According to r2SCAN+rVV10, Cu2MoO4 [C2/c] has a bulk modulus of 76 GPa.

According to r2SCAN, Sr2PaO4 [Pbam] has a bulk modulus of 103 GPa.

At the r2SCAN level, triclinic Zr15SiO32 [P1] shows a bulk modulus of 189 GPa.

According to r2SCAN+rVV10, orthorhombic CsPbIBr2 (cesium lead iodide dibromide) [Pnma] has a bulk modulus of 17 GPa.

At the r2SCAN level, tetragonal ScAg4 [I4/m] shows a bulk modulus of 103 GPa.

At the r2SCAN level, Ta3AlB8 [P6/mmm] shows a bulk modulus of 288 GPa.

According to r2SCAN, SrLaPtAs2 [C2/m] has a bulk modulus of 68 GPa.

According to r2SCAN, hexagonal TaGe2 (tantalum digermanide) [P6_222] has a bulk modulus of 163 GPa.

At the r2SCAN level, SrAl2Ge2 [P-3m1] shows a bulk modulus of 61 GPa.

According to r2SCAN, tetragonal NdAu2Ge2 [I4/mmm] has a bulk modulus of 104 GPa.

According to r2SCAN+rVV10, In2HfS3 [P21/m] has a bulk modulus of 27 GPa.

At the r2SCAN level, Fe3Ni4Ga [P4/mmm] shows a bulk modulus of 189 GPa.

At the r2SCAN+rVV10 level, trigonal Hf2O [P-31m] shows a bulk modulus of 189 GPa.

According to r2SCAN, tetragonal YCu6Si2 [P4/mmm] has a bulk modulus of 136 GPa.

According to r2SCAN, LuScN2 [R-3m] has a bulk modulus of 198 GPa.

At the PBEsol level, ScZr8Nb7C16 [P-1] shows a bulk modulus of 269 GPa.

At the r2SCAN+rVV10 level, Rb2WSe4 [Pnma] shows a bulk modulus of 18 GPa.

According to r2SCAN+rVV10, monoclinic Ba2Zr3S8 [C2/m] has a bulk modulus of 53 GPa.

According to r2SCAN, perovskite sodium magnesium fluoride [Pnma] has a bulk modulus of 78 GPa. As measured, NaMgF3 (Pnma) has a bulk modulus of 75.7 GPa (perovskite, 298 K, adiabatic, Voigt-Reuss-Hill average).

At the r2SCAN level, tetragonal Nb5W4 [I4/mmm] shows a bulk modulus of 232 GPa.

At the r2SCAN+rVV10 level, Li2Ca3Zn2P4 [C2/m] shows a bulk modulus of 54 GPa.

At the r2SCAN+rVV10 level, monoclinic OsSbS [P2_1/c] shows a bulk modulus of 165 GPa.

According to r2SCAN+rVV10, CuHg2BSe4 [I-42m] has a bulk modulus of 69 GPa.

At the r2SCAN level, tetragonal CaMnGe [P4/nmm] shows a bulk modulus of 57 GPa.